With r2SCAN meta-GGA, we obtain for tetragonal SnK2Cl4I2 (I4/mmm, #139) an absorption edge at α = 10 μm⁻¹ of 5.488 eV, a 589 nm reflectivity of 11.18 %, an index of refraction n for 589 nm light of 2.004, a k at 589 nm of 0.020, an index of refraction n for 193 nm light of 2.374 and a k at 193 nm of 1.098.
Calculations on orthorhombic Ag2MnMgCs2S4 (C222, #21) with r2SCAN meta-GGA yield an absorption edge at α = 10 μm⁻¹ of 3.335 eV, a 589 nm reflectivity of 16.20 %, an index of refraction n for 589 nm light of 2.347, a k at 589 nm of 0.000, an index of refraction n for 193 nm light of 1.783 and a k at 193 nm of 1.344.
Calculations on rock-salt SnTe (Fm-3m) with mBJ yield an absorption edge at α = 10 μm⁻¹ of 0.814 eV, a 589 nm reflectivity of 72.97 %, an index of refraction n for 589 nm light of 3.024, a k at 589 nm of 5.344, an index of refraction n for 193 nm light of 1.510 and a k at 193 nm of 1.719. Experimentally, it has a refractive index of 6.5 (at 1000 nm, 298 K).
Calculations on Fr2NaLiSe2 (P-4m2) with r2SCAN meta-GGA yield an absorption edge at α = 10 μm⁻¹ of 3.554 eV, a 589 nm reflectivity of 14.62 %, an index of refraction n for 589 nm light of 2.238, a k at 589 nm of 0.000, an index of refraction n for 193 nm light of 1.572 and a k at 193 nm of 1.276.
With HSE06 hybrid DFT, we obtain for BeO (P42/mnm) (+1% biaxial strain in the (100) plane) an absorption edge at α = 10 μm⁻¹ of 9.740 eV, a 589 nm reflectivity of 5.708 %, an index of refraction n for 589 nm light of 1.628, a k at 589 nm of 0.000, an index of refraction n for 193 nm light of 1.724 and a k at 193 nm of 0.000. Measurements on unstrained BeO (hexagonal, P63mc) find a refractive index of 1.72 (at 589 nm).
Calculations on orthorhombic POCl3 (Pmn21, #31) with mBJ yield an absorption edge at α = 10 μm⁻¹ of 7.173 eV, a 589 nm reflectivity of 4.038 %, an index of refraction n for 589 nm light of 1.503, a k at 589 nm of 0.000, an index of refraction n for 193 nm light of 1.669 and a k at 193 nm of 0.077.
Calculations on tetragonal In3Sc4N7 (I4/mmm, #139) (at 12 GPa) with SOGGA11-X yield an absorption edge at α = 10 μm⁻¹ of 4.524 eV, a 589 nm reflectivity of 18.46 %, an index of refraction n for 589 nm light of 2.507, a k at 589 nm of 0.000, an index of refraction n for 193 nm light of 3.463 and a k at 193 nm of 1.101.
With DFT (PBEsol), we obtain for Sr2CoTaO6 (Fm-3m) an absorption edge at α = 10 μm⁻¹ of 2.713 eV, an index of refraction n for 589 nm light of 2.735, a k at 589 nm of 0.038 and an index of refraction n for 193 nm light of 1.290.
Calculations on orthorhombic ordered Mg0.5Cd0.5Te (Amm2, #38) (+3% uniaxial strain along [010], other dimensions held) with HSE06 hybrid DFT yield an absorption edge at α = 10 μm⁻¹ of 3.138 eV, a 589 nm reflectivity of 20.40 %, an index of refraction n for 589 nm light of 2.647, a k at 589 nm of 0.021, an index of refraction n for 193 nm light of 2.304 and a k at 193 nm of 2.205.
With HSEsol, we obtain for WTeO6 (R-3) an absorption edge at α = 10 μm⁻¹ of 4.074 eV, a 589 nm reflectivity of 15.96 %, an index of refraction n for 589 nm light of 2.331, a k at 589 nm of 0.000, an index of refraction n for 193 nm light of 1.667 and a k at 193 nm of 1.114.
With HSE06+D3, we obtain for fcc Rn an absorption edge at α = 10 μm⁻¹ of 6.697 eV, a 589 nm reflectivity of 4.304 %, an index of refraction n for 589 nm light of 1.524, a k at 589 nm of 0.000, an index of refraction n for 193 nm light of 1.859 and a k at 193 nm of 0.114.
With SCAN+rVV10, we obtain for orthorhombic InSc2Y2N5 (Imm2, #44) an absorption edge at α = 10 μm⁻¹ of 2.138 eV, a 589 nm reflectivity of 30.69 %, an index of refraction n for 589 nm light of 3.424, a k at 589 nm of 0.434, an index of refraction n for 193 nm light of 2.456 and a k at 193 nm of 1.678.
Calculations on cubic RhAuCs2F6 (Fm-3m, #225) with DFT (PBEsol) yield an absorption edge at α = 10 μm⁻¹ of 1.642 eV, a 589 nm reflectivity of 21.67 %, an index of refraction n for 589 nm light of 1.895, a k at 589 nm of 1.138, an index of refraction n for 193 nm light of 1.660 and a k at 193 nm of 0.537.
Calculations on orthorhombic LiSbS2 (Pnma, #62) (at 3 GPa) with M08-HX yield an absorption edge at α = 10 μm⁻¹ of 5.105 eV, a 589 nm reflectivity of 18.08 %, an index of refraction n for 589 nm light of 2.479, a k at 589 nm of 0.000, an index of refraction n for 193 nm light of 3.568 and a k at 193 nm of 1.721.
With DFT (PBEsol), we obtain for monoclinic ordered Na2Al0.5Ga0.5F5 (C2/m, #12) an absorption edge at α = 10 μm⁻¹ of 6.789 eV, a 589 nm reflectivity of 2.565 %, an index of refraction n for 589 nm light of 1.381, a k at 589 nm of 0.000, an index of refraction n for 193 nm light of 1.592 and a k at 193 nm of 0.077.
Calculations on rhombohedral HfSrS3 (R-3, #148) with r2SCAN meta-GGA yield an absorption edge at α = 10 μm⁻¹ of 3.046 eV, a 589 nm reflectivity of 20.88 %, an index of refraction n for 589 nm light of 2.683, a k at 589 nm of 0.000, an index of refraction n for 193 nm light of 2.377 and a k at 193 nm of 1.521.
Calculations on orthorhombic ordered La2Hf0.5Zr0.5O5 (Amm2, #38) with DFT (PBEsol) yield an absorption edge at α = 10 μm⁻¹ of 4.769 eV, a 589 nm reflectivity of 13.17 %, an index of refraction n for 589 nm light of 2.139, a k at 589 nm of 0.000, an index of refraction n for 193 nm light of 2.291 and a k at 193 nm of 1.208.
With DD-PBE0, we obtain for Hf2ZrPbO8 (P-42m) an absorption edge at α = 10 μm⁻¹ of 4.178 eV, a 589 nm reflectivity of 14.93 %, an index of refraction n for 589 nm light of 2.260, a k at 589 nm of 0.000, an index of refraction n for 193 nm light of 2.571 and a k at 193 nm of 0.262.
With N12, we obtain for cubic CaNaSb (F-43m, #216) an absorption edge at α = 10 μm⁻¹ of 1.976 eV, a 589 nm reflectivity of 34.81 %, an index of refraction n for 589 nm light of 3.741, a k at 589 nm of 0.691, an index of refraction n for 193 nm light of 0.987 and a k at 193 nm of 1.417.
With HSE06 hybrid DFT, we obtain for monoclinic ordered Ga0.4Al0.6P (Cm, #8) (-0.75% uniaxial strain along [100]) an absorption edge at α = 10 μm⁻¹ of 3.862 eV, a 589 nm reflectivity of 24.95 %, an index of refraction n for 589 nm light of 2.996, a k at 589 nm of 0.000, an index of refraction n for 193 nm light of 2.270 and a k at 193 nm of 3.078.
With BLYP, we obtain for orthorhombic CdCa3O4 (Pmmm, #47) an absorption edge at α = 10 μm⁻¹ of 3.774 eV, a 589 nm reflectivity of 13.56 %, an index of refraction n for 589 nm light of 2.166, a k at 589 nm of 0.000, an index of refraction n for 193 nm light of 2.143 and a k at 193 nm of 0.848.
With HSEsol, we obtain for tetragonal Ga5H9 (I4mm, #107) an absorption edge at α = 10 μm⁻¹ of 3.792 eV, a 589 nm reflectivity of 12.81 %, an index of refraction n for 589 nm light of 2.115, a k at 589 nm of 0.000, an index of refraction n for 193 nm light of 1.946 and a k at 193 nm of 1.399.
Calculations on tetragonal ordered GaP0.4As0.2Sb0.4 (I-4m2, #119) with DFT (PBEsol) yield an absorption edge at α = 10 μm⁻¹ of 1.616 eV, a 589 nm reflectivity of 42.19 %, an index of refraction n for 589 nm light of 4.385, a k at 589 nm of 1.158, an index of refraction n for 193 nm light of 0.954 and a k at 193 nm of 2.539.
Calculations on monoclinic ordered Mg2Si0.75Ge0.25O4 (Pm, #6) with DD-r²SCANH yield an absorption edge at α = 10 μm⁻¹ of 9.028 eV, a 589 nm reflectivity of 4.695 %, an index of refraction n for 589 nm light of 1.553, a k at 589 nm of 0.000, an index of refraction n for 193 nm light of 1.645 and a k at 193 nm of 0.000.
Calculations on hexagonal Mg3S2Se (P63mc, #186) (at 2 GPa) with GW (G₀W₀@r²SCAN) yield an absorption edge at α = 10 μm⁻¹ of 6.263 eV, a 589 nm reflectivity of 10.83 %, an index of refraction n for 589 nm light of 1.981, a k at 589 nm of 0.000, an index of refraction n for 193 nm light of 2.951 and a k at 193 nm of 0.249.
Calculations on BeMg2Te3 (Cmc21) with DD-r²SCANH yield an absorption edge at α = 10 μm⁻¹ of 4.591 eV, a 589 nm reflectivity of 16.90 %, an index of refraction n for 589 nm light of 2.396, a k at 589 nm of 0.000 and a k at 193 nm of 2.477.
Calculations on Cu2AlBS4 (P1) with HSE06 hybrid DFT yield an absorption edge at α = 10 μm⁻¹ of 3.546 eV, a 589 nm reflectivity of 20.34 %, an index of refraction n for 589 nm light of 2.643, a k at 589 nm of 0.031, an index of refraction n for 193 nm light of 2.749 and a k at 193 nm of 1.359.
With DSH, we obtain for monoclinic BiZnMgSbN4 (Pc, #7) (-1% biaxial strain in the (001) plane) an absorption edge at α = 10 μm⁻¹ of 2.470 eV, a 589 nm reflectivity of 26.65 %, an index of refraction n for 589 nm light of 3.135, a k at 589 nm of 0.001, an index of refraction n for 193 nm light of 2.189 and a k at 193 nm of 1.494.
With OFR2, we obtain for orthorhombic VMgO3 (Cmcm, #63) an absorption edge at α = 10 μm⁻¹ of 4.477 eV, a 589 nm reflectivity of 12.42 %, an index of refraction n for 589 nm light of 1.978, a k at 589 nm of 0.407, an index of refraction n for 193 nm light of 2.195 and a k at 193 nm of 1.071.
With M08-SO, we obtain for monoclinic ZrCdSi2O7 (C2, #5) an absorption edge at α = 10 μm⁻¹ of 9.309 eV, a 589 nm reflectivity of 5.826 %, an index of refraction n for 589 nm light of 1.636, a k at 589 nm of 0.000, an index of refraction n for 193 nm light of 1.756 and a k at 193 nm of 0.000.
Calculations on ilmenite-type ZnSnO3 (R-3) with B3LYP yield an absorption edge at α = 10 μm⁻¹ of 4.770 eV, a 589 nm reflectivity of 10.20 %, an index of refraction n for 589 nm light of 1.939, a k at 589 nm of 0.000, an index of refraction n for 193 nm light of 2.172 and a k at 193 nm of 0.386.
With DFT (PBEsol), we obtain for orthorhombic ReRb3O4 (Imm2, #44) (-1.2% uniaxial strain along [001]) an absorption edge at α = 10 μm⁻¹ of 2.899 eV, a 589 nm reflectivity of 12.51 %, an index of refraction n for 589 nm light of 2.063, a k at 589 nm of 0.223, an index of refraction n for 193 nm light of 1.481 and a k at 193 nm of 0.518.